Computed values

crystal, space group, case, theory, remark, result
Ti₂Co₂Cu, P4/mbm, -, LDA, -, average DOS within approximately ±0.2 eV of the Fermi level 0.847 states/eV per atom
NbWMoCo5, Amm2, "neutral W vacancy, 32-atom cell, from the pure elements", r²SCAN, doubtful, E_f 2.51 eV
RhNiAuIn, F-43m, "neutral Au-on-Ni antisite, 32-atom cell, from the pure elements", MACE-MPA-0 (machine-learned potential), -, E_f 0.03 eV
LiBa₃Ta₂O₉, P3̄m1, "neutral O vacancy (VO) (next to 1 Li and 1 Ta), 30-atom cell, from the pure elements", PBEsol, -, E_f -0.14 eV
RhCu₃Ga₃, P6₃/m, "(0001) surface plane, 4.1 Å film", PBEsol, -, calculated band gap Eg 0.00 eV
WSi₂C₃, I4̄m2, "(100) surface plane, 6.2 Å film", HSE06, -, ionization potential 5.36 eV
ZnAl, P4/nmm, "neutral Zn vacancy (VZn), 32-atom cell, Zn-rich", r2SCAN+rVV10, -, E_f 0.60 eV
Ga₄GeSb₂Te, I4̄2m, "(100) surface plane, 9.0 Å film", r²SCAN, -, ionization potential 4.43 eV
Cd₃HgS₄, Pm, -, r²SCAN, -, calculated largest energy gap near the Fermi level 1.075 eV; calculated occupied-unoccupied gap 1.075 eV
spinel magnesium orthosilicate, -, "Rh at the Mg position (RhMg), 1 in 8", HSE06, -, unit-cell parameter a 8.109 Å; average distance from the dopant site to its 6 nearest neighbors 2.142 Å; relative change in volume per atom 1.792 %
IrGe₂, Fm3̄m, "neutral Ge vacancy (VGe), 24-atom cell", r²SCAN, -, average DOS within approximately ±0.4 eV of the Fermi level 0.473 states/eV per atom
β-tin(II) tetraborate, -, "zinc incorporated on the boron sublattice (site 1 of 2), 1 in 16", PBEsol, doubtful: the cell isn't fully relaxed, substitutional energy 4.90 eV
WIrCo₂, Ama2, "Mn at the Co position (MnCo) (next to 6 Co, 2 Ir and 4 W), 1 in 16", PBEsol, doubtful, total spin magnetic moment of the cell 3.683 μ_B
tetragonal scheelite bismuth vanadate, I4₁/a, -, r²SCAN, -, calculated largest energy gap near the Fermi level 2.421 eV; calculated occupied-unoccupied gap 2.421 eV
Eu₃B₂O₆, R3̄c, -, PBEsol+SOC, doubtful, largest local spin magnetic moment μ_spin 6.596 μ_B; max. abs. orbital moment on a single atom 0.122 μ_B
NbMoPt₁₄, P4/mmm, "neutral Pt vacancy (VPt) (site 3 of 5), 32-atom cell", r²SCAN, -, average displacement of first-nearest-neighbor atoms away from the defect site -0.029 Å; largest host-atom relaxation distance 0.056 Å
Rb₂CuAuCl₂Br₄, I4/mmm, "(100) surface plane, 14.8 Å film", PBEsol, -, surface energy 0.13 J/m²
CuZn₃Ga, Cmcm, -, HSE06, -, calculated band gap Eg 0.00 eV
Pb₄SnSe₂Te₃, I4mm, -, HSEsol, -, calculated band gap Eg 0.40 eV
Ti3InS6, P-3m1, -, MS-PBEl, -, average DOS within approximately ±0.4 eV of the Fermi level 0.355 states/eV per atom
MgNi₄Ga₃, R3̄m, "(101̄0) surface plane, 3.6 Å film", r2SCAN+rVV10, -, average DOS within approximately ±0.2 eV of the Fermi level 0.541 states/eV per atom
CrMoAs2, Pmc21, "(010) surface, 12.5 Å film", r²SCAN, -, average distance from each atom to its closest neighbor 2.436 Å; film thickness t from the outermost nuclear positions 11.21 Å; minimum atomic pair distance r_min 2.393 Å
TiV₂Se₆, -, "neutral Se vacancy (Vac_Se) (next to 2 Ti and 1 V) in a sheet, 27-atom cell, from the pure elements", WC, doubtful: it includes the strain energy of another functional's geometry, E_f 1.75 eV
Be2Ge2PSbAs2, C2, -, GAM, -, volume 21.4 Å3/atom
Ta₂SiGe, Pmm2, "neutral Si vacancy (VSi), 32-atom cell", WC, -, average DOS within approximately ±0.4 eV of the Fermi level 0.501 states/eV per atom
YCuP, P6̄m2, "(112̄0) surface plane, 7.8 Å film", PBEsol, -, surface energy 1.69 J/m²
LaAg2Al2, I4/mmm, "(100) surface, 6.7 Å film", HSE06, -, WF 3.61 eV
Nb₇Ru, I4/mmm, "neutral Nb vacancy (VNb) (site 1 of 3), 32-atom cell", r²SCAN, -, average DOS within approximately ±0.4 eV of the Fermi level 0.898 states/eV per atom
Sr₂Pd, I4/mcm, "(100) surface plane, 7.4 Å film", HISS, -, average DOS within approximately ±0.2 eV of the Fermi level 0.403 states/eV per atom
Pd₇AgSe₂, I4/mmm, "neutral Se vacancy (VSe), 30-atom cell, from the pure elements", PBEsol, -, E_f 1.71 eV
PdCu₈, I4/mmm, "(100) surface plane, 11.5 Å film", HSE06, doubtful, average DOS within approximately ±0.2 eV of the Fermi level 0.234 states/eV per atom
La2Ir4InGa3, P-4m2, "Ru substituting for Ir (site 1 of 3), 12.5% Ru", HSE06, -, average DOS within approximately ±0.4 eV of the Fermi level 0.371 states/eV per atom